Computed values

## monoclinic ZrO₂, interstitial F atom (Fᵢ)
DD-RSH-CAM results
remark: the guest may have taken a host atom's site
distance from the F atom to its nearest neighbour, Zr (charge +3): 2.19 Å
distance from the F atom to its nearest neighbour, Zr (charge +1): 2.16 Å